{"compound": "gaseous Ga2(C4H11OSi)2(CH2SiMe3)4 (C4H11OSi has SMILES C[Si](C)(C)C[O-], CH2SiMe3 has SMILES C[Si](C)(C)[CH2-])", "system": "from the crystal with space group P-1, Z = 2 per primitive cell", "method": "rev-vdW-DF2", "dipole moment [D]": 0.29, "lowest vibrational frequency in the harmonic approximation [cm^-1]": 17, "average Ga–O bond length [Å]": 1.997, "average Ga–C bond length [Å]": 1.977}
{"compound": "initially bare amorphous InGaZnO4, after adsorbing 7.7 HCl per nm²", "system": "1.16 nm² cell", "method": "r²SCAN+rVV10", "remark": "a rebuilt layer, which a real surface needn't reach; from a provisional projection; one patch of a glass that a learned potential made", "average In-O back-bond ICOHP before surface modification (bonds that stay intact, surface In that receives 1 added Cl) [eV]": -3.87}
{"compound": "amorphous Ga-Zn oxide (Ga:Zn = 1:5)", "system": "Zn atom (bonded to 4 O; 3.06 Å from the defect) at an O vacancy holding two H (charge +2; as one H on metal and a hydroxyl; the missing O was bonded to 4 Zn; nearest metals Zn at 1.9 Å, Zn at 1.9 Å, Zn at 2.3 Å, Zn at 2.9 Å and Zn at 3.1 Å)", "method": "r²SCAN", "remark": "not checked against measurements; a learned potential made the glass; without the cell's charged background, about 0.2 eV higher per unit of positive charge; with the core hole its sign may differ", "Zn 1s BE shift (initial state only) vs. mean Zn BE of the defect-free film [eV]": 0.36, "defect-induced initial-state shift in the Zn 1s binding energy of the same atom [eV]": 0.06}
{"compound": "gas-phase reaction Al(CH₃)₃ + CH₃CH₂OH → Al(CH₃CH₂O)(CH₃)₂ + CH₄", "method": "PBE0-D3(BJ)//ωB97X-D3(BJ)", "remark": "the same calculation in ωB97M-V missed its lab check on activation energies", "enthalpy of the singlet transition state relative to the separated reactants at 298 K [kJ/mol]": -31.1}
{"compound": "rhodium silicide", "space_group": "Pnma, no. 62", "system": "Ar interstitial defect, lowest-energy site, Ar kicks out Si and occupies its site, Ar coordinated by 4 Rh and 3 Si, host Si displaced off-lattice", "method": "r²SCAN", "Ar LVM energy (lowest of 3 modes, fixed host) [meV]": 20, "Ar vibrational energy ħω (middle of three modes, frozen host lattice) [meV]": 34, "highest vibrational mode energy ħω of Ar (host atoms fixed) [meV]": 42}
{"compound": "the reaction CH3CCH2* → CH3CCH* + H* on Si/Ti-terminated C54-TiSi2(131) (axes a < b < c)", "method": "RPBE//rev-vdW-DF2", "remark": "not checked against measurements", "ΔE_rxn (species adsorbed separately) [eV]": -0.28}
{"compound": "amorphous ternary oxide containing gallium and zinc in a mole ratio of 5 to 1", "system": "O atom (bonded to 2 Ga and 1 Zn at 1.81 to 2.02 Å), pristine, quenched model 4", "method": "HSE06 on r²SCAN geometries", "remark": "such values missed their lab check; a learned potential made the glass", "¹⁷O QCC (C_Q) [MHz]": 5.45}
{"compound": "α-quartz SiO2", "space_group": "P3221", "system": "Zr on Si's site next to interstitial H, net spin 0 μB at charge +1 and 1 μB at charge 0", "method": "HSE", "remark": "one charge is never the lowest (negative U); from an extrapolated curve; such barriers missed their lab check, and real ones can be far lower", "electron capture barrier E_b (classical, CCD, initial charge state q = +1) [eV]": 0.14}
{"compound": "[Co(H₂O)₆]²⁺ + C₆H₁₂NO₄⁻ = [Co(C₆H₁₂NO₄)(H₂O)₂]⁺ + 4 H₂O (aqueous)", "system": "ligand, in any protonation state: bicinate", "method": "r²SCAN-D4/SMD//B3LYP-D4 with 12 explicit outer waters", "remark": "the same calculation in ωB97M-V/SMD missed its lab check; the method's mean absolute error on like measurements is 2.9 log units", "base-10 logarithm of the binding constant K at 25 °C": 12.3}
{"compound": "HfZrO4", "space_group": "Pc", "system": "C on O's site next to W on Hf's site, polar orthorhombic phase, Hf and Zr in alternate (001) planes, charge +1, spin 1/2, on the O site with 2 Hf and 1 Zr at a mean 2.11 Å, about C1 symmetry, nucleus: O with 1 W at 2.01 Å and 2 Zr at 2.10 to 2.22 Å, 2.78 Å from the atom with the most spin", "method": "HSE", "remark": "this charge is never the stable one", "principal component of A(¹⁷O) with the smallest absolute value [MHz]": -0.68, "¹⁷O A-tensor eigenvalue of intermediate magnitude [MHz]": -1.12, "largest-magnitude principal value of the ¹⁷O hyperfine tensor [MHz]": -18.6, "core-polarisation term of the isotropic ¹⁷O HFCC [MHz]": 4.32}
{"compound": "hydrogen-terminated silicon (111) with one Si-H bond per top-layer atom", "system": "etch step (*Si)GeCl3 + HF(g) + H2O(g) → *SiH + GeCl3F(g) + H2O(g) (HF breaking the last Ge-Si back bond, with H2O as the proton's relay), 1.15 nm² supercell", "method": "r²SCAN+rVV10", "r(Si–H) (newly formed bond, product) [Å]": 1.49}
{"compound": "Si_Ti at the coincidence-site interface between C54 TiSi₂(001) and TiN(111) terminated by N", "system": "antisite coverage of one per 1.38 nm², surface unit cells matched 7:19, relative rotation 4.2°, -3.1% and -3.6% strain on TiN, a < b < c setting", "method": "r²SCAN", "remark": "this method missed its lab check; an idealized interface, with no sites tried inside the TiN; may depend strongly on the coverage; the fracture surfaces are metastable; the host has moments that may be an artifact; the conductor would break within itself first", "ΔW_sep per antisite (Rice–Wang), antisite on the TiSi₂ fracture surface, negative if embrittling [eV]": -2.13, "work-of-separation change per unit area with the antisite atom on the TiSi₂ fracture surface [J/m²]": -0.25}